Simulation summary

the gas-phase dissociative electron attachment e⁻ + CoCl2(OH) → CoCl2⁻ + OH by PBE0-D3(BJ)//ωB97X-D3(BJ) (remark: not checked against measurements) => thermochemical threshold energy at 0 K -0.47 eV
dissociative attachment of a free electron to SiF3(OSiH3) (gas phase, products SiF2(OSiH3)⁻ and F) by B2GP-PLYP-D3(BJ)//ωB97X-D3(BJ) (remark: not checked against measurements) => thermochemical threshold energy at 0 K 4.85 eV
gas-phase ion-pair formation e⁻ + InMe2(vinyl) → InMe2⁺ + C2H3⁻ + e⁻ by r2SCAN-D4//ωB97X-D3(BJ) (remark: not checked against measurements) => thermochemical threshold energy at 0 K 8.20 eV
ion-pair production in the gas phase (e + SiHFBr → SiHBr⁺ + F⁻ + e) by B2GP-PLYP-D3(BJ)//ωB97X-D3(BJ) (remark: not checked against measurements) => thermochemical threshold energy at 0 K 10.64 eV